DFT results

RPBE-D3//r2SCAN+rVV10 gives HfCp2Cl2 adsorbed on β-Si3N4(0001) with 6.0 NH2 and 6.0 NH per nm² (coverage 0.67 per nm², intact) (remark: not checked against measurements) an E_ad (negative values indicate attraction to the surface) of -0.81 eV.

ωB97M-V//ωB97X-D3(BJ) predicts that gaseous Se(CF3) (name: (trifluoromethyl)selenium) has a Se 4p AO contribution to the ionized MO (vertical ionization) of 95 % and an RMS radius of the vertically ionized orbital of 1.4 Å.

HSE06-D3//r2SCAN+rVV10 predicts that MoO₂Cl₂ adsorbed on monolayer WS₂ (freestanding) (molecular adsorption, coverage 0.72 nm⁻²) (remark: not checked against measurements) has an E_ad (negative values indicate attraction to the surface) of -0.75 eV.

r2SCAN ΔSCF on r2SCAN+rVV10 geometries gives an O atom (in a molecule with no bond to the surface; bonded to C; accepting 2 H bonds from O) of intact adsorbed EtCOOH on α-cristobalite SiO₂(101) with 4.9 Q³ silanols/nm² (coverage 0.61 × 10¹⁴ cm⁻²) (remark: not checked against measurements) a core-level O 1s binding-energy shift (relative to O bonded to C in gaseous EtCOOH) of -0.06 eV, an initial-state part of the O 1s shift (relative to O bonded to C in gaseous EtCOOH) of 0.91 eV and a final-state (screening) part of the O 1s shift (relative to O bonded to C in gaseous EtCOOH) of -0.97 eV.

PBEsol ΔSCF on r2SCAN+rVV10 geometries gives a C atom (bonded to 2 H and 2 C; one of 2 alike) of intact adsorbed trimethyl(pyrrolidino)silane on a-Al₂O₃ (7.2 OH/nm²) (coverage 0.90 × 10¹⁴ cm⁻²) (remark: not checked against measurements; one small patch, and a learned potential made the glass; the surface is metastable, as it has a lower form; a bond of the surface opens) a core-level C 1s binding-energy shift (relative to C bonded to 2 H and 2 C in gaseous SiMe3(NC4H8)) of 0.13 eV.

r2SCAN+rVV10 gives AlN with 50% cation-site Sc doping in the layered-hexagonal (h-BN-type) phase, layers held planar (epitaxially strained to the (0001) plane of the wurtzite phase at 0% biaxial strain, single Al₂₄Sc₂₄N₄₈ SQS) an effective coordination number of Al of 3.9, a d_mean(Al), bond length of 1.915 Å, an effective coordination number of Sc of 4.6, a d_mean(Sc), bond length of 2.085 Å, an effective coordination number of N of 4.1 and a d_mean(N), bond length of 1.990 Å.

ωB97X-D3(BJ) gives gaseous GeMe(NMe2)⁺ (doublet, cation of: (dimethylamido)(methyl)germanium) a distance from central Ge to ligand C of 1.956 Å, a distance between Ge and N of 1.750 Å and a C-Ge-N bond angle of 119 deg.

HSE06 on r2SCAN geometries gives an In atom (bonded to 6 O; 2.70 Å from the defect) at an O vacancy holding two H (charge +2; as one H on metal and a hydroxyl; the missing O was bonded to 2 In, 1 Ga and 1 Zn; nearest metals Ga at 1.9 Å, Zn at 2.4 Å, In at 2.7 Å, In at 3.0 Å and In at 3.7 Å) in amorphous oxide with a metal composition of In:Ga:Zn = 3:2:1 (remark: such values missed their lab check, which had only other elements; a learned potential made the glass; the sign means little, as η is near 1) a quadrupole coupling constant C_Q of ¹¹⁵In of -257 MHz.

binary-encounter-Bethe (BEB) theory on Hartree-Fock orbitals with an ωB97M-V threshold gives gaseous Me2C=CH2 (name: isobutene) (remark: not checked against measurements) a total electron-impact ionization cross section Q_ion(70 eV) of 10.2 Å², a total electron-impact ionization cross section Q_ion(100 eV) of 9.95 Å², a total electron-impact ionization cross section Q_ion(200 eV) of 7.87 Å², a total electron-impact ionization cross section Q_ion(500 eV) of 4.59 Å² and a total electron-impact ionization cross section Q_ion(1000 eV) of 2.78 Å².

r2SCAN+rVV10 predicts that the reaction MoO2Cl* + H2 → (MoO2Cl·H2)* (with its H-H bond parted) on hydroxylated monoclinic ZrO2(-111), with 4.5 bridging OH per nm², carrying the product of O-H* + MoO2Cl2 → O-MoO2Cl* + HCl (1.33 nm² periodic slab model) (remark: not checked against measurements; a structure isn't fully relaxed; the precursor's own reaction is doubtful) has an adsorbed-product state energy with respect to the isolated reactants of 0.10 eV.

r2SCAN meta-GGA gives Si-terminated fluorite CoSi2(111) with an ordered adlayer of one H atom per primitive surface cell (cut with its top layer 0.77 Å above the next (Co) layer, primitive surface cell) (remark: the layer's order was imposed) a mean interatomic distance of bonded Co–H pairs linking added atoms and substrate of 1.59 Å and a mean interatomic distance of bonded Si–H pairs linking added atoms and substrate of 1.71 Å.

ωB97M-V/SMD//B3LYP-D4 predicts that the first intermediate in the aqueous cleavage of the Si-O bond of Si(CH(CH3)2)(OH)2-OSiH3 (a cluster model of a low-k film or a silane's monolayer) by HF with H3O⁺ (3 further explicit waters, etchant at 1 mol/L, its parts already together, associative path; at this point: adduct) has a Wiberg bond order (WBO) of the silicon–oxygen bond to the leaving group of 0.71, a partial charge on the central Si from IAO population analysis of 1.81 e, an IAO charge q(O) of the leaving atom of -1.01 e and a Wiberg bond order (WBO) of the new silicon–fluorine bond of 0.51.